Calculated properties

formula; symmetry; theory; net magnetization [Bohr magnetons per atom]
RbPuS4; P4/nbm; r2SCAN; 0.8
V12ZnGe3; #47; r2SCAN; 0.0
Rb2HgAuCl6; C2/m; r2SCAN+rVV10; 0.0
Ti6VGa; #38; r2SCAN; 0.0
HfNi15Al4; #123; r2SCAN; 0.2
Al2TiCl8; P21/c; r2SCAN+U+rVV10; 0.0
NbVAl2; #139; r2SCAN; 0.0
Y3CrAl3Sn2; P-62m; r2SCAN; 0.0
Eu2GeI6; #162; r2SCAN+rVV10; 1.6
Sr8GaSn2; C2/m; r2SCAN; 0.0
BiVSbO6; #15; r2SCAN+U; 0.1
La10Sn3Bi3; P-62m; r2SCAN; 0.4
Ti4Pd5Ag; P4/mmm; r2SCAN; 0.0
La4Rh; #6; r2SCAN; 0.1
Ti3RuTe6; #148; r2SCAN; 0.2
FeInF5; #71; r2SCAN+U; 0.0
InVBr2F; #123; r2SCAN+U; 0.0
K4TlNp3Se8; #166; r2SCAN+rVV10; 0.0
TiMn3Ir2Al2; #115; r2SCAN; 0.0
Mn2CrTe4; #74; r2SCAN+rVV10; 1.7
Sr2NiRh2; #64; r2SCAN; 0.0
NiTaO4; #13; r2SCAN+U; 0.2
MgNi2O3; P-3m1; r2SCAN+U; 0.0
Tl3Sc3USe8; #166; r2SCAN+rVV10; 0.0